We ran TASK on a regular C-C bond with added 2 H near the interface of SiO2 on the polar faces of 4H-SiC (model 4) (at a depth of 1.1 Å in 4H-SiC, measured from interface 1 between its Si face (0001) and SiO2) (remark: one site in one model; one charge is only metastable; the passivant doesn't stay bonded at the defect; the defect moves or rebonds away from this site; the same calculation in HSE06 missed its lab check) and found that its defect level (+4/+2) above EV of 4H-SiC is -1.38 eV and its defect level (+3/+2) above EV of 4H-SiC is -2.76 eV.

We ran hybrid DFT (HSE06) on an O vacancy near the Al2O3/4H-SiC(0001) interface (interface 1, 4H-SiC (0001) (Si face)/amorphous Al2O3, d = 5.9 Å into the Al2O3, site bonded to 3 Al atoms) (remark: one site in one model; a metastable level; includes a wider rearrangement of the stack; not converged with the cell's size; this method missed its lab check) and found that its defect level (+1/0) above EV of 4H-SiC is 1.40 eV, its +1/0 defect level measured down from the conduction-band bottom of 4H-SiC is 1.73 eV, its +1/0 trap level above the valence band edge of amorphous Al2O3 is 3.55 eV and its thermodynamic transition level (+1/0), energy below the conduction band minimum of amorphous Al2O3 is 1.88 eV.